Computed values

Crystal & Symmetry & Case & Method & Result \\
\hline
RhPdCuIn & F-43m & Ag substituting for Rh, 1 in 8 & HSE06 hybrid DFT & density of electronic states g(E) within roughly 0.4 eV on either side of the Fermi level 0.197 states/eV per atom \\
Mo2TaSe2Te4 & P3m1, No. 156 & - & optB88-vdW & density of electronic states g(E) within roughly 0.4 eV on either side of the Fermi level 0.515 states/eV per atom \\
Al10PtNiTi2 & I4/mmm, No. 139 & - & HSE06 hybrid DFT & density of electronic states g(E) within roughly 0.4 eV on either side of the Fermi level 0.367 states/eV per atom; G_VRH 59.28 GPa; VRH Young's modulus 153.1 GPa; maximum phonon frequency at Γ (simulation cell) 402.1 1/cm; enthalpy of mixing ΔH_mix from the P4/mmm end members TiNiAl5 and TiPtAl5 2.748 meV atom⁻¹; ν_H 0.291 \\
Ag3Au13 & Amm2, No. 38 & Vac_Ag (q = 0) center (next to 2 Ag and 10 Au), periodic cell with 32 atoms & r2SCAN meta-GGA & density of electronic states g(E) within roughly 0.4 eV on either side of the Fermi level 0.256 states/eV per atom \\
V5P3 & P63/mcm, No. 193 & C_P center, 1 out of 12 & r²SCAN+D3(BJ)-ATM+SOC & density of electronic states g(E) within roughly 0.4 eV on either side of the Fermi level 0.794 states/eV per atom \\
Al3CuMg3Ge2 & P-62m, No. 189 & - & PBEsol+D3(BJ) & density of electronic states g(E) within roughly 0.4 eV on either side of the Fermi level 0.269 states/eV per atom; G_VRH 50.11 GPa; VRH Young's modulus 125.0 GPa; elastic modulus C11 156.6 GPa; elastic modulus C12 55.73 GPa; elastic modulus C13 40.43 GPa \\
Mg2BiO4 & I41/amd & neutral Bi-on-Mg antisite, 28-atom cell & DFT (PBEsol) & density of electronic states g(E) within roughly 0.4 eV on either side of the Fermi level 0.215 states/eV per atom \\
Co7Mn & Fm-3m, No. 225 & Vac_Co (q = 0) center (next to 12 Co), periodic cell with 32 atoms & DFT (PBEsol) & density of electronic states g(E) within roughly 0.4 eV on either side of the Fermi level 1.451 states/eV per atom; spin polarisation near the Fermi level -19.81 %; total spin moment m_s of the cell 47.12 μB; largest single-site spin moment (m_max) 2.152 μB \\
La2Al2Ge & Cmcm & - & DFT-LDA & density of electronic states g(E) within roughly 0.4 eV on either side of the Fermi level 0.646 states/eV per atom \\
MgPt3 & I4/mmm & neutral Pt-on-Mg antisite, 32-atom cell & MS0 & density of electronic states g(E) within roughly 0.4 eV on either side of the Fermi level 0.751 states/eV per atom \\
Zn2Au2MgBa & C2/m, No. 12 & O_i (q = 0) center, periodic cell with 24 atoms & r²SCAN+D3(BJ)-ATM & density of electronic states g(E) within roughly 0.4 eV on either side of the Fermi level 0.351 states/eV per atom \\
SnNbTi2 & P4/mmm, No. 123 & Vac_Nb (q = 0) center, periodic cell with 32 atoms & r2SCAN meta-GGA & density of electronic states g(E) within roughly 0.4 eV on either side of the Fermi level 0.833 states/eV per atom \\